1. Ir₃Si₅ in P2₁/c, Ne interstitial defect: r2SCAN, against HSE06's band edges acceptor level above the VBM 1.14 eV, deepest defect transition level, from the nearer of the VBM and CBM 0.36 eV
2. InAl₂N₃ in Cmc2₁: r2SCAN+rVV10 B0 189 GPa
3. Ba3Nb16O23 in Cmmm: r2SCAN magnetic moment 0.0 μ_B/atom
4. Cu₁₆ScIn₇O₃₂ in C2: r2SCAN+U G-modulus 71 GPa, tensile modulus 188 GPa
5. RuTeSe(110) surface in P2₁3: r2SCAN+rVV10 surface energy per unit area 1.5 J/m2
6. Ag₂CdSiS₄ in Pc: HSE06 magnetic moment 0.0 μ_B/atom
7. Ni13Zn3 in Amm2: r2SCAN largest atom-resolved magnetic moment 0.78 μB, magnetization 0.48 T, abs((N_↑ − N_↓)/(N_↑ + N_↓)) at EF 67 %, lowest energy among non-FM spin configurations, referenced to FM 49 meV per magnetic atom
8. YAgO₂ in P6₃/mmc: HSE06 calculated band gap Eg 3.9 eV
9. Ta3MnPt12 in Im-3m: r2SCAN (remark: the magnetic order is undecided) magnetic moment 0.3 μ_B/atom
10. CaTi2O5 in Pbam: r2SCAN B0 142 GPa
11. BaLa2O2 in P-3m1: r2SCAN formation enthalpy -2.2 eV/atom
12. CaMg8 in I4/mmm: r2SCAN ρ 1.77 g cm⁻³, formation energy with respect to competing phases 41 meV/atom, atomisation energy per atom 1.76 eV/atom, total density of states (TDOS) at EF 0.47 per eV per atom
13. Ti2Nb3Mo4 in I4/mmm, (101) surface: r2SCAN workfunction 3.8 eV
14. MgAuGa in P-62m, interstitial H: r2SCAN interstitial hydrogen binding energy -0.66 eV, relaxation volume Ω_rel of an interstitial hydrogen atom 5.3 Å3, M_tot(host cell + one H atom) − M_tot(host cell) 0.00 μB
15. LaNi4B in P6/mmm, (10-10) surface, no spin: r2SCAN surface energy per unit area 1.8 J/m2
16. Ti₈TaV₁₅O₅₆ in R3: HSE06 calculated energy gap including spin-orbit interaction 3.46 eV
17. PbY4Ti3O14 in R-3m, (10-11) surface: r2SCAN surface energy per unit area 1.2 J/m2
18. Sc₂AlSe in Cmcm: HSE06 calculated band gap Eg 0.0 eV
19. Ag7CuCr8Hf8S32 in Fmm2, (111) surface: r2SCAN (remark: perhaps lowered by a distortion) surface energy per unit area 0.8 J/m2
20. Ru5Ir7 in Cm: r2SCAN formation enthalpy 0.0 eV/atom
21. Li₇NbO₆ in R3: HSE06 calculated band gap Eg 5.5 eV
22. Sr₃SbBO₃ in P6₃/mmc: an estimate of Eu²⁺'s light (r2SCAN+U ΔSCF and a learned potential's force constants, scaled to measurement) estimated Eu²⁺ 5d–4f emission energy 2.15 eV
23. TiTaSi in Fddd, (011) surface: r2SCAN (remark: on (011), with the saddle 0.79 eV below the gas) r²SCAN barrier height Eb for dissociative chemisorption of gaseous H₂O 0.00 eV
24. LiCuInGaTe4 in I-4, (102) surface: r2SCAN+rVV10 surface energy per unit area 0.5 J/m2